crystal, space group, case, theory, remark, result
(001)-oriented Ti2V3C4 surface, C2/m, slab thickness = 12.7 Å, PBEsol, -, electronic density of states near the Fermi level (within about 0.2 eV) 0.602 states/eV per atom
Sr6InAl, I4/mmm, "(100) surface, 11.4 Å film", LDA, -, electronic density of states near the Fermi level (within about 0.2 eV) 0.999 states/eV per atom
WPd12, Im-3, -, r²SCAN, -, electronic density of states near the Fermi level (within about 0.4 eV) 1.092 states/eV per atom
Y8Ge5Te, I-4, "silicon substituting for germanium (SiGe) (site 1 of 2), 1-in-10 replacement", PBEsol, -, electronic density of states near the Fermi level (within about 0.4 eV) 0.660 states/eV per atom
Mo2Si, I4/mcm, "Ta substituting for Mo, 1 in 16", BEEF-vdW, -, energy of substitution -0.4 eV
BaMg2Au, Cmcm, -, PBEsol, -, Debye temperature (elastic) 204.5 K
Zr3RuRh2, P4/mmm, "neutral vacancy on the zirconium sublattice (VZr) (next to 8 Rh), 24-atom supercell", HSE06, -, electronic density of states near the Fermi level (within about 0.4 eV) 0.533 states/eV per atom
ThSi2-type YSi2, I4_1/amd, "lanthanum substituting for yttrium (LaY), 1-in-10 replacement", r²SCAN, -, energy of substitution -0.3 eV
Y5InTe4, -, "film, in (001) orientation,, ~9 Å thick, indexed on the ordered crystal's axes, outermost In replaced by Al", HSE06, -, calculated band-gap energy 0.0 eV
YSc2AlN4, Cmmm, "neutral vacancy on the aluminum sublattice (VAl), 32-atom supercell", HSE06, "doubtful: the run may have ended in a false, metastable or unconverged electronic or spin state", calculated largest gap near EF 0.869 eV; calculated HOMO-LUMO gap 0.000 eV
Ba4AsBr5, Immm, "(100) surface, 4.9 Å film", r²SCAN, -, electron affinity χ 1.7 eV
cation-ordered rock salt Li3NbO4, -, "aluminum substituting for niobium (AlNb), 1-in-4 replacement", LDA, doubtful: it includes the strain energy of another functional's geometry, energy of substitution 4.9 eV
CdHgZn3Te5, R3m, "(11-20) surface, 4.4 Å film", PBEsol, -, surface formation energy 0.2 J/m²
Ga7P4As2Sb, Cm, "neutral vacancy on the phosphorus sublattice (VP) (site 2 of 4), 42-atom supercell", PBEsol, -, calculated HOMO-LUMO gap 0.000 eV
LaNiO6At, P312, -, SCAN0, doubtful, calculated largest gap near EF 2.201 eV
Heusler FeCo2Ge, -, "magnesium substituting for cobalt (MgCo), 25% Mg doping", PBEsol, -, electronic density of states near the Fermi level (within about 0.4 eV) 0.974 states/eV per atom; spin polarization near the Fermi level -40.21 %; net spin magnetic moment per cell 7.009 μB; highest spin moment of any atom 2.395 μB
(110)-oriented CsBeCl3 surface, C2/m, slab thickness = 20.9 Å, HSE12, -, calculated band-gap energy 6.9 eV
(100)-oriented NaAg2Cl3 surface, I4/mmm, slab thickness = 7.8 Å, MS1, -, electron affinity χ 3.4 eV
alpha′-Ag3In, -, "zinc substituting for silver (ZnAg), 1-in-24 replacement", r²SCAN, doubtful, electronic density of states near the Fermi level (within about 0.4 eV) 0.296 states/eV per atom
(11-20)-oriented BaV2F6 surface, P-31m, slab thickness = 11.0 Å, HSE06, not the ground state, ionization potential 4.5 eV
Bi2STeI2, Pm, "two-dimensional crystal, 1L", r2SCAN+D3(BJ), -, cleaving energy 0.2 J/m²
Al2In4N4SbP, Cm, -, PBEsol, -, electronic density of states near the Fermi level (within about 0.4 eV) 0.068 states/eV per atom; Voigt–Reuss–Hill shear modulus 44.53 GPa; Hill-averaged Young's modulus 117.1 GPa; Γ-point frequency of the computational cell's topmost phonon branch 678.0 1/cm; alloy formation enthalpy from the Imm2 parent compounds AlIn2N2P and AlIn2N2Sb 18.50 meV/atom; νH 0.315
(110)-oriented SrGaSb surface, Pnma, slab thickness = 8.3 Å, vdW-DF2, -, E_vac − EF 3.8 eV
LiAg5I6, P31m, -, PBEsol, -, electron effective mass 0.19 m_e